According to r2SCAN, IrSrGe in P2₁3, no. 198 has a formation energy of -0.66 eV per atom. At the r2SCAN level, Zn₆Pt₄Ba in P6̄m2, no. 187 shows a formation energy of -0.56 eV per atom. According to r2SCAN, Ac2Ti2O7 in Cmc21 has a formation energy of -3.64 eV per atom. At the r2SCAN level, MnBeCsS₃ in Cmcm, no. 63 shows a formation energy of -1.18 eV per atom. At the r2SCAN level, Tl2Fe3S4 in Ibam shows a formation energy of -0.55 eV per atom. According to r2SCAN, Na₇O₂At₃ in I4/mmm, no. 139 has a formation energy of -1.33 eV per atom. According to r2SCAN, Sn₃Zn₂Au₄ in C2/m, no. 12 has a formation energy of -0.06 eV per atom. According to r2SCAN+rVV10, CuY₅Te₄ in I4/m, no. 87 has a formation energy of -1.30 eV per atom. At the r2SCAN+U level, Li8PuO6 in R-3 shows a formation energy of -2.33 eV per atom. At the r2SCAN level, Ir₅Ru₃ in Cmmm, no. 65 shows a formation energy of -0.04 eV per atom. According to r2SCAN, Fe3RhSb8 in P2/m has a formation energy of -0.06 eV per atom. At the r2SCAN level, La6Ga2Bi in Immm shows a formation energy of -0.57 eV per atom.